Simulation summary

| Crystal | Symmetry | Theory | Formation energy per atom [eV per atom] |
|---|---|---|---|
| TiCr2 | P4/nmm | r²SCAN | 0.06 |
| CsCuTeS3 | P213 | r²SCAN+rVV10 | -0.51 |
| tetragonal LaRuSi (lanthanum ruthenium silicide) | P4/nmm, tetragonal | r²SCAN | -0.85 |
| hexagonal WTc3C2 (tungsten technetium carbide) | P-6m2, hexagonal | r²SCAN | -0.06 |
| orthorhombic Ti2W3N5 (titanium tungsten nitride) | Ama2, orthorhombic | GGA-PBEsol | -1.10 |
| trigonal Ti3CN | P3_112, trigonal | r²SCAN | -1.32 |
| monoclinic Na2Y2B2TeO10 | P2_1/c, monoclinic | r²SCAN | -2.65 |
| cubic MgVRh2 intermetallic | Fm-3m, cubic | r²SCAN | -0.46 |
| triclinic LiSiSe2 | P-1, triclinic | r²SCAN | -0.87 |
| Ba3Mg4Si4 | Immm | r²SCAN | -0.38 |
| RbGeON | Ima2 | HSE | -0.86 |
| HfS2 | P-3m1 | r²SCAN | -1.80 |
| Pt2SbTe3 | P-1 | r²SCAN | -0.43 |
| orthorhombic RbAgCuVS4 | Ama2, orthorhombic | r²SCAN | -0.90 |
| CsTa8Si8N20 | P-6m2 | r²SCAN+rVV10 | -1.32 |
| orthorhombic CsZr8Ga2Si4As2 | Cmmm, orthorhombic | r²SCAN | -0.96 |
| monoclinic Zn2SnGeN4 | Pc, monoclinic | r²SCAN+rVV10 | -0.26 |
| Mg5OsTe36O78 | P3 | r²SCAN | -1.21 |
| Bi2PdO4 | P4/ncc | r²SCANh | -1.08 |
| rhombohedral Sc2SeS | R-3m, rhombohedral | LDA | -1.95 |
| NaSr6O6(O2) | P21/m | GGA-PBEsol | -2.39 |
| tetragonal Tl2ZnSnS4 (thallium zinc tin sulfide) | I-42m, tetragonal | r²SCAN | -0.60 |
| NaSc6RuI12 | P1 | r²SCAN+rVV10 | -1.27 |
| tetragonal LiMg4RhF12 (lithium magnesium rhodium fluoride) | I4_1md, tetragonal | r²SCAN | -3.29 |
| trigonal Li2Mg3Ni intermetallic | P-3m1, trigonal | r²SCAN | -0.04 |
| Ti4Hg2C2N | P-3m1 | r²SCAN | -0.96 |
| tetragonal ZrCuGe2 (zirconium copper germanide) | P4/nmm, tetragonal | r²SCAN | -0.51 |
| tetragonal AgSb4Te4F30 | I-4, tetragonal | r²SCAN+rVV10 | -2.23 |
| TcIrAl3 | Cmcm | r²SCAN | -0.75 |
| trigonal NiAlTe2 (nickel aluminum telluride) | P-3m1, trigonal | r²SCAN+rVV10 | -0.26 |
| orthorhombic Ti15Ga5Sn4 intermetallic | Ima2, orthorhombic | r²SCAN | -0.47 |
| orthorhombic HgZnBe2Te4 (mercury zinc beryllium telluride) | P222_1, orthorhombic | r²SCAN+rVV10 | -0.39 |